DFT results

DFT-PBEsol run on polar orthorhombic (Pca21) Hf0.5Zr0.5O2 with Mg on 3.12% of the cation sites and compensating vacancies on 1.56% of the O sites, ε = 0% (biaxial), (111) film, Zr16Hf15MgO63 SQS supercell, uniform P reversal along the tetragonal-mediated path (remark: the same calculation in r2SCAN+rVV10 missed its lab check; real films switch at far lower fields) finished: intrinsic coercive field from the path's steepest slope (forward) = 11.1 MV/cm, intrinsic coercive field from the path's steepest slope (backward) = 10.4 MV/cm
PBEsol at r²SCAN's lattice run on low quartz (SiO2), P_Si–Sn_Si pair, charge +1, C1 symmetry, atom: the defect's P, with 4 O as neighbours finished: single-atom (Einstein) wavenumber (stiffest axis, with all other atoms held) = 757 cm-1